Computed values

hybrid DFT (HSE06) predicts that a Si dangling bond back-bonded to three O atoms near the interface of SiO2 on Si0.75Ge0.25(110) strained to Si (distance from interface 2 into the amorphous SiO2: 4.3 Å) (remark: one site in one model; one charge is only metastable; this method missed its lab check) has a thermodynamic charge transition level ε(0/-1) referenced to the Si0.75Ge0.25 valence band maximum of 1.73 eV, a trap depth below the Si0.75Ge0.25 conduction band edge, 0/-1 transition of -0.84 eV, a Fermi level above the amorphous SiO2 VBM at which charge states 0 and -1 have equal formation energy of 5.59 eV and an EC − Et (0/-1, a-SiO2) of 1.88 eV.

B3LYP-D4/C-PCM with no outer waters gives aqueous [AlF3(H2O)3] (octahedral, singlet) a harmonic frequency of the highest-energy normal mode of 3828 1/cm.

r2SCAN molecular dynamics predicts that the recoil ejection of O from the surface of bare α-quartz SiO2(0001), closed by siloxane bridges (kick 50° from the outward normal at a random open azimuth to the O atom, which has 2 O-Si bonds to the surface and is outermost, 1.44 nm² cell at 0 K, one trajectory after a recoil of 12.07 eV) has a normal kinetic energy of the O atom at 6.94 fs of 3.69 eV, a normal kinetic energy of the O atom at 17.83 fs of 0.97 eV, a normal kinetic energy of the O atom at 35.72 fs of 0.61 eV, a normal kinetic energy of the O atom at 53.55 fs of 0.57 eV and a normal kinetic energy of the O atom at 71.55 fs of 0.55 eV.

DD-PBE0 on HSE06 geometries predicts that the Sn(In)-V(In) complex in monoclinic InGaZnO4 (space group P2/m) (Ga and Zn ordered in rows, charge -1, spin 1/2, on the In site with 6 O at a mean 2.19 Å and the In site with 6 O at a mean 2.19 Å, about C1 symmetry, nucleus: In with 6 O at 2.09 to 2.26 Å, 2.23 Å from the atom with the most spin) has a ¹¹⁵In nuclear quadrupole coupling constant of 159 MHz and a Voronoi spin population of the atom of -0.005 electrons.

PBEsol + dilute-defect thermodynamics predicts that V(Al) in cubic Al3Li (space group Pm-3m) (remark: not checked against measurements; defects are too plentiful for the dilute model) has an effective defect formation energy in the stoichiometric compound at low temperature of 0.94 eV.

DFT (r2SCAN) predicts that the platinum adatom on the silicon-terminated (110) face of Pt2Si in the I4/mmm structure (most stable termination, unreconstructed) (remark: this method missed its lab check on pure metals' adatoms) has a hopping barrier along [-110] of 0.03 eV, a diffusion activation energy Q = E_f + Em along [-110], stoichiometric crystal at 300 °C of 0.76 eV, a diffusion barrier Em perpendicular to [-110] of 0.34 eV, an activation energy for diffusion perpendicular to [-110] (formation + migration), stoichiometric crystal at 300 °C of 1.07 eV and a migration barrier across [-110] relative to the lowest metastable state on the path of 0.11 eV.

ωB97X-D3(BJ) predicts that gaseous GeHFCl⁻ (singlet, anion of: chlorofluorogermyl radical) has a zero point energy (ZPE) of 0.260 eV.

LAK on r2SCAN geometries predicts that an O atom (bonded to 1 Ga and 3 Zn; 3.02 Å from the defect) at interstitial H (charge -1; as a hydroxyl; nearest metals Zn at 2.4 Å, Ga at 2.5 Å, Zn at 2.6 Å, In at 2.8 Å and In at 3.0 Å) in In-Ga-Zn oxide (amorphous, 5:1:6 metal atomic ratio) (remark: such values missed their lab check; a learned potential made the glass; it may ionize in a larger cell; metals trap two of the electrons, and in HSE06 such forms are almost never as stable as charge +1) has a C_Q(¹⁷O) of -3.23 MHz.

RPBE//rev-vdW-DF2 gives Ni(CH2CHCH)Cp adsorbed on Ni-terminated δ-Ni2Si(100) (axes b < a < c) (remark: the same calculation in rev-vdW-DF2 missed its lab check) a reaction energy of formation from solid nickel, gaseous CH4 and gaseous H2 of 9.75 eV.

r2SCAN on HSE06 geometries gives the Sb(Si)-C(i) complex in c-Si (charge 0, spin 1/2, about Cs symmetry, nucleus: Si with 3 Si at 2.35 to 2.37 Å and 1 Sb at 2.66 Å, 5.86 Å from the atom with the most spin) a Voronoi spin population of the atom of 0.100 electrons.

r2SCAN with a full core hole gives an O atom (neighbours Ga at 1.88 Å (which has 5 O), Zn at 1.95 Å (5 O), In at 2.06 Å (5 O)) in In-Ga-Zn oxide (amorphous, 2:1:1 metal atomic ratio) (sample 2, generated by quenching, no defect introduced, smeared by 1 eV, energy axis anchored to the peak position measured for ZnO) (remark: not checked against measurements; a learned potential made the glass) an O K-edge XANES peak height (absolute cross section, peak 1 of 3) of 1.05 Mb, a maximum cross-section σ_max of O K-edge absorption peak 2 of 3 of 0.59 Mb and an O K-edge absorption cross section at the 3rd of 3 peaks of 0.72 Mb.

harmonic transition-state theory on rev-vdW-DF2 gives the dissociation of adsorbed NHN into adsorbed N2 and H on the N/Ti-terminated TiN(100) surface (remark: this method missed its lab check on barriers; the saddle is mainly another motion than the bond's breaking) a log10 of the forward rate coefficient in s⁻¹ at 200 °C of 8.0, a log10 of the forward rate coefficient in s⁻¹ at 300 °C of 9.0, a log10 of the forward rate coefficient in s⁻¹ at 400 °C of 9.7 and a lg(k_rev/s⁻¹) at 300 °C, site-normalised, unit coverages of 2.4.

RPBE gives atomic F adsorbed on bare β-Mo2N(001) (coverage 0.69 per nm²) (remark: the same calculation in r2SCAN+rVV10 missed its lab check; the surface is metastable, as it has a lower form; a bond of the surface opens) an adsorption energy (negative if bound) of -4.95 eV and an E_ads (vs. ½ F2) of -3.97 eV.

transition-state theory on r2SCAN+rVV10 gives the reaction N-H* + SiH2(NEt2)2 → N-SiH2(NEt2)* + HNEt2 (SiH2(NEt2)2 = bis(diethylamino)silane) on amorphous Si3N4, surface groups: 4.3 NH2/nm² + 4.3 NH/nm² (2.33 nm² periodic slab, gas held at 10 Pa) (remark: this method missed its lab check on sticking probabilities; its edge-sharing tetrahedra may be unusually reactive; one patch of a glass that a learned potential made; the slab has a lower form) a log₁₀ of the net reaction rate per surface site (s⁻¹) at 150 °C, side reactions ignored of -8.7, a log₁₀ of the net reaction rate per surface site (s⁻¹) at 250 °C, side reactions ignored of -7.7, a log₁₀ of the net reaction rate per surface site (s⁻¹) at 350 °C, side reactions ignored of -7.0 and a log₁₀ of the net reaction rate per surface site (s⁻¹) at 450 °C, side reactions ignored of -6.4.

hybrid DFT (HSE06) predicts that the H(i)-H(i) complex in monoclinic HfO2 (space group P21/c) (lowest-energy structure taken separately for each charge) (remark: it may have changed its form; not checked against measurements) has a change in defect formation energy at +2% biaxial strain in the (001) plane for charge state 0 of -142 meV.

DFT (r2SCAN) predicts that an O atom (bonded to 4 In; to 3 In without the defect; 3.26 Å from the defect) at an O vacancy holding one H (charge -1; as H on metal; the missing O was bonded to 3 In and 1 Ga; nearest metals Ga at 1.3 Å, In at 1.7 Å, In at 2.6 Å, In at 2.6 Å and In at 3.7 Å) in amorphous In-Ga oxide (In:Ga = 3:1) (remark: such values missed their lab check; a learned potential made the glass; metals trap two of the electrons, and in HSE06 such forms are almost never as stable as charge +1) has a C_Q(¹⁷O) of -2.92 MHz and a quadrupolar asymmetry parameter ηQ of 0.51.